a-InGaZnO<sub>4</sub> cooled at a rate of 270 × 10¹² K/s, Ga atom (neighbours O at 1.90, 1.92, 1.94, 1.97 and 2.02 Å; nearest metal Ga at 2.83 Å), pristine, quenched model 6 by r2SCAN ΔSCF (remark: not checked against measurements; a learned potential made the glass) => Ga 2p core-level shift (CLS) from the mean Ga binding energy in the pristine film 0.14 eV
zincblende GaAs in F-43m, No. 216, As antisite on the Ga site next to the H interstitial, charge -1, atom: Ga with 4 As at 2.41 to 2.48 Å, 4.5 Å from the defect by PBEsol ΔSCF on r2SCAN geometries (remark: such values missed their lab check, which had only other elements; one k-point can split like atoms by about 0.3 eV) => Ga 2p XPS chemical shift relative to the defect-free host -0.33 eV
Ga<sub>2</sub>O<sub>3</sub> (amorphous), Ga atom (with a share of the trapped electrons; neighbours O at 1.92, 2.04 and 2.27 Å; nearest metal Ga at 2.49 Å; 4.92 Å from the defect) at interstitial H (charge -1; as a hydroxyl; nearest metals Ga at 2.3 Å, Ga at 2.5 Å, Ga at 2.6 Å, Ga at 2.9 Å and Ga at 3.2 Å) by r2SCAN ΔSCF (remark: not checked against measurements; a learned potential made the glass; metals trap two of the electrons, and in HSE06 such forms are almost never as stable as charge +1; includes a lasting rearrangement of the glass; without the cell's charged background, about 0.2 eV higher per unit of positive charge) => Ga 2p core-level shift (CLS) from the mean Ga binding energy in the pristine film -0.94 eV